With r²SCAN, we obtain for F on O's site in amorphous In-Ga-Zn oxide (In:Ga:Zn = 2:1:2) (charge -1, as a fluoride ion, with two electrons trapped near it, with F bonded to Zn at 2.01 Å, In at 2.16 Å, In at 2.37 Å) (remark: a learned potential made the glass; in a larger cell the conduction band may take its electrons) a highest harmonic wavenumber of the defect's atoms, with the host held of 373 cm-1 and a Bader charge of that F of -0.82 e.